DFT results

LaYAl2O6 (space group P-3m1, trigonal) by PBEsol => unit-cell parameter a 3.570 Å, cell length c 11.32 Å, density 5.021 g cm⁻³, mean nearest-neighbour (NN) spacing 1.944 Å
InBNP (space group P3m1) by rev-vdW-DF2 => unit-cell parameter a 2.925 Å, cell length c 14.89 Å, density 5.134 g cm⁻³, mean nearest-neighbour (NN) spacing 2.085 Å
β-dichromium nitride, under biaxial strain of -0.75% in the (0001) plane by PBEsol => unit-cell parameter a 4.682 Å, cell length c 4.397 Å, density 7.040 g cm⁻³, mean nearest-neighbour (NN) spacing 1.896 Å, minimum distance from N to its nearest neighbors 1.890 Å, maximum first-shell N–neighbour separation r_max 1.916 Å [expt.: unstrained Cr2N (hexagonal, P-31m): density 6.51 g/cm³ (theoretical density); unstrained Cr2N (ε, hexagonal, P-31m): a = 4.8, c = 4.47 Å]
AgFePO4 (space group P21/c, monoclinic) by PBE+U => unit-cell parameter a 5.317 Å, b 10.80 Å, cell length c 8.943 Å, lattice angle β of the conventional cell 124.3 degrees
CoAg (space group Cmmm, orthorhombic) by PBE => unit-cell parameter a 2.814 Å, b 4.523 Å, cell length c 4.636 Å, density 9.390 g cm⁻³, mean nearest-neighbour (NN) spacing 2.663 Å, minimum Ag–neighbor distance d_min 2.663 Å
defect chalcopyrite CdAl2Te4 by LDA => unit-cell parameter a 6.041 Å, cell length c 11.69 Å, density 5.268 g cm⁻³, mean nearest-neighbour (NN) spacing 2.634 Å, minimum distance from Al to its nearest neighbors 2.610 Å, maximum first-shell Al–neighbour separation r_max 2.619 Å [expt.: a = 6.011, c = 12.21 Å (defect chalcopyrite, 298 K, structure uncertain), density 5.1 g/cm³ (defect chalcopyrite (uncertain))]
MoV3O8 (space group Cm, monoclinic), P = 6 GPa by LDA => unit-cell parameter a 11.69 Å, b 3.741 Å, cell length c 6.148 Å, density 4.962 g cm⁻³, mean nearest-neighbour (NN) spacing 1.791 Å
InGaO3 (space group Cm) by PBE => unit-cell parameter a 12.53 Å, b 3.226 Å, cell length c 6.445 Å, density 6.161 g cm⁻³, mean nearest-neighbour (NN) spacing 1.977 Å, lattice angle β of the conventional cell 105.8 degrees
YInSc2Al2N6 (space group C2, monoclinic) by PBE => unit-cell parameter a 5.539 Å, b 9.524 Å, cell length c 5.536 Å, density 5.256 g cm⁻³, mean nearest-neighbour (NN) spacing 2.141 Å, lattice angle β of the conventional cell 111.0 degrees
AsGa2AlN4 (space group P-4m2, tetragonal), P = 12 GPa by PBEsol => unit-cell parameter a 3.136 Å, cell length c 9.237 Å, density 5.435 g cm⁻³, mean nearest-neighbour (NN) spacing 1.919 Å, minimum distance from As to its nearest neighbors 2.105 Å, maximum first-shell As–neighbour separation r_max 2.105 Å
Si2CSn (space group R3m, rhombohedral), P = 8 GPa by rev-vdW-DF2 => unit-cell parameter a 3.018 Å, cell length c 23.55 Å, density 5.011 g cm⁻³, mean nearest-neighbour (NN) spacing 2.066 Å, minimum distance from Si to its nearest neighbors 1.848 Å, maximum first-shell Si–neighbour separation r_max 1.894 Å
SnSi7C8 (space group R3m, rhombohedral), under biaxial strain of +2% in the (0001) plane by PBE => unit-cell parameter a 3.220 Å, cell length c 61.95 Å, density 3.684 g cm⁻³, mean nearest-neighbour (NN) spacing 1.909 Å, minimum distance from Si to its nearest neighbors 1.854 Å, maximum first-shell Si–neighbour separation r_max 1.959 Å